r2SCAN shifted to the HSE06 gap predicts that H₂Pr₂SSe (space group P3̄m1) has a n(0) of 2.65, an ε_inf of 7.01, a n at 589 nm of 2.83, an optical anisotropy Δn in the long-wavelength limit of 0.097, a birefringence at 589 nm of 0.143 and a constringence of 11.